DFT results

Task: estimate the PBEsol ΔSCF on r²SCAN+rVV10 geometries result for an N atom (in C6H17HfN2O; bonded to 2 C and Hf, and to Hf of the surface) of the adsorbed product of the step O-Hf(NEtMe)3* + H2O → O-Hf(NEtMe)2(OH)* + HNEtMe (earlier: Hf(NEtMe)4 binds at O-H and loses NEtMe as HNEtMe) on hydroxylated monoclinic HfO2(-111), with 2.3 terminal OH and 2.3 bridging OH per nm² (coverage 0.76 per nm²) (remark: its lab check passed, but had no case like this; the product may have lower forms).
Answer: N 1s core-electron binding energy (CEBE) from the adsorbate-free substrate's vacuum level on a scale anchored to one measured line 403.17 eV